First-principles data

gaseous Pd(hfac)2, name: bis(hexafluoroacetylacetonato)palladium | r2SCAN-D4//ωB97X-D3(BJ) (remark: not checked against measurements; an electronic state is unsure) | electron affinity (vertical) 1.87 eV
Zr at the Σ7 (21-30)[0001] symmetric tilt grain boundary in hcp Ru, one solute atom per 0.61 nm² | DFT (r2SCAN) (remark: this method missed its lab check) | impurity segregation energy from substitutional solution in bulk ruthenium, energetically most favourable site (negative if bound) -2.17 eV
3C-SiC (space group F-43m), O on C's site, in the growth that favours it most, with chemical potentials relative to the elements of -4.53 eV for O and -0.59 eV for C | r2SCAN with HSE06 band edges (remark: not checked against measurements) | formation energy (charge +2, Fermi level at VBM) -0.63 eV | formation energy (charge +1, Fermi level at VBM) 1.29 eV | energy of defect formation with the Fermi level at the gap centre 1.59 eV
WHF5 + H → WF5 + H2 reaction with all species adsorbed on W(110) | RPBE//rev-vdW-DF2 (remark: only an estimate, as no saddle converged) | ETS − EIS, with the reactants adsorbed separately as the initial state 0.71 eV
(2×1)-reconstructed Si(100) with each dimer atom capped by a single H compared with amorphous SiO2 bearing 4.1 OH/nm², initial uptake of tricarbonyl(1,3-cyclohexadiene)ruthenium with no inhibitor, precursor at 10 Pa | transition-state theory on optB88-vdW//r2SCAN+rVV10 (no better than guessing on published processes) (remark: r2SCAN+rVV10 missed its lab check on sticking probabilities; first steps on ideal surfaces, not a film's selectivity; one patch of a glass that a learned potential made; the limits are for a further step that takes 1 s or no time; the slab has a lower form; this approach missed its lab check on selectivity; uptake on SiO2 may be too low) | log10(uptake rate on H-terminated Si / uptake rate on SiO2) at 150 °C (lower bound) -12.6 | log10(uptake rate on H-terminated Si / uptake rate on SiO2) at 250 °C (lower bound) -9.9 | log10(uptake rate on H-terminated Si / uptake rate on SiO2) at 350 °C (lower bound) -8.1 | upper bound of log₁₀ of the uptake rate on hydrogen-terminated silicon relative to SiO2 at 150 °C -1.1 | upper bound of log₁₀ of the uptake rate on hydrogen-terminated silicon relative to SiO2 at 250 °C 1.0 | upper bound of log₁₀ of the uptake rate on hydrogen-terminated silicon relative to SiO2 at 350 °C 0.8
gaseous CaF2, name: calcium difluoride | binary-encounter-Bethe (BEB) theory on Hartree-Fock orbitals with an ωB97M-V threshold (remark: not checked against measurements) | total ionisation cross section σ_ion for 100 eV electrons 5.24 Å² | total ionisation cross section σ_ion for 200 eV electrons 4.57 Å² | total ionisation cross section σ_ion for 500 eV electrons 2.91 Å² | total ionisation cross section σ_ion for 1000 eV electrons 1.83 Å²
Cu dissolved interstitially in a-SiCN:H with 39% H, charge +2, Fermi level at mid-gap, mean over cells' lowest sites | DD-PBE0 on r2SCAN geometries (remark: not checked against measurements; the glass is a bond-switching model; an electronic state is unsure; the glass settled further in some cells) | solution energy (atomic Cu reference) 1.26 eV
the gas-phase insertion HfF4 + SiH2 → Hf(SiH2F)F3 | transition-state theory with Eckart tunneling on PBE0-D3(BJ)//ωB97X-D3(BJ) (remark: the same calculation in ωB97M-V missed its lab check on rates; in ωB97M-V at 300 °C it's limited by collisions, so only an upper bound; overstated, as the saddle lies below the reactants; may be far slower at low pressure) | log₁₀[k∞(100 °C)/(cm³ molec⁻¹ s⁻¹)] -9.4 | log₁₀[k∞(200 °C)/(cm³ molec⁻¹ s⁻¹)] -9.3 | log₁₀[k∞(300 °C)/(cm³ molec⁻¹ s⁻¹)] -9.3 | log₁₀[k∞(400 °C)/(cm³ molec⁻¹ s⁻¹)] -9.2
a free-standing (101) film of 8 cation layers cut from polar orthorhombic (Pca21) Hf0.5Zr0.5O2, polar axis c, Hf and Zr in alternate planes, with 4 H2O taken up on each face and 1 × (H⁺ taken off on the positive face and H⁺ added on the negative face) per 37 Å² cell | r2SCAN+rVV10 (remark: not checked against measurements) | cation interlayer relaxation Δd_1,2 vs. bulk (counted from the P+ surface) 1.6 % | cation interlayer relaxation Δd_2,3 vs. bulk (counted from the P+ surface) -2.7 % | cation interlayer relaxation Δd_3,4 vs. bulk (counted from the P+ surface) 2.0 % | cation interlayer relaxation Δd_4,5 vs. bulk (counted from the P+ surface) -0.8 % | cation interlayer relaxation Δd_5,6 vs. bulk (counted from the P+ surface) 0.1 % | cation interlayer relaxation Δd_6,7 vs. bulk (counted from the P+ surface) -0.1 %
CHCCC(ads) → CHC(ads) + C2(ads) on Al3Ta(110) with Al termination | RPBE//rev-vdW-DF2 (remark: not checked against measurements) | ΔE_rxn (species adsorbed separately) 0.46 eV
alpha-Al2O3 (space group R-3c), V_{O}–C_{Al} complex, charge +1, atom: C with 2 O at 1.34 to 1.35 Å, part of the defect | DFT (r2SCAN) | net Bader charge on C in the ground state 1.12 e
amorphous oxide of In and Zn in the atomic ratio 1:2, In atom (bonded to 6 O; 3.08 Å from the defect) at interstitial H (charge -1; as H on metal; nearest metals Zn at 1.6 Å, In at 2.3 Å, In at 2.5 Å, Zn at 2.8 Å and In at 3.1 Å) | HSE06 on r2SCAN geometries (remark: such values missed their lab check, which had only other elements; a learned potential made the glass; the structure isn't a minimum in HSE06; usually not the lowest form at this charge; includes a lasting rearrangement of the glass) | C_Q(¹¹⁵In) -180 MHz
wurtzite AlN with 8.33% La on the cation sublattice, (0001) film at -2% biaxial strain, one quasi-random Al44La4N48 cell, uniform polarization reversal through the layered hexagonal structure | HSE06 on r2SCAN+rVV10 geometries | computed energy band gap (at the transition state) 3.56 eV
amorphous In-Ga oxide (In:Ga = 1:1), O atom (bonded to 1 In and 2 Ga at 1.80 to 2.14 Å), defect-free, quenched sample 4 | HSE06 on r2SCAN geometries (remark: such values missed their lab check; a learned potential made the glass) | ¹⁷O quadrupole coupling C_Q (eQV_zz/h) 6.15 MHz
a-ZrO2 between two TiN(001) contacts (5.2 extra O/nm²), model's 2 O atoms bonded to one Ti and one Zr in the amorphous ZrO2 in a stack | PBEsol on r2SCAN geometries (remark: atoms' shifts narrowly missed their lab check; one small model of the interface; the shift's zero is unsure by a few tenths of an eV) | average initial-state contribution to the O 1s binding-energy shift, measured from the mean line 3 to 5.5 Å into the amorphous ZrO2 from the metal 0.08 eV | minimum initial-state O 1s core-level shift relative to the mean line in amorphous ZrO2 3 to 5.5 Å from the metal 0.06 eV | maximum initial-state O 1s core-level shift relative to the mean line in amorphous ZrO2 3 to 5.5 Å from the metal 0.11 eV
the aqueous oxidation of the Si-Si bond of SiH2(OH)-SiH2F (a cluster model of silicon) by peracetic acid, 3 further explicit waters, etchant at 1 mol/L, an alternative to the lowest path found, multistep oxidation | ωB97M-V/SMD//B3LYP-D4 (remark: this method missed its lab check) | free energy of activation ΔG_act (25 °C, max. rise from reactants or any prior minimum) 72.6 kJ mol⁻¹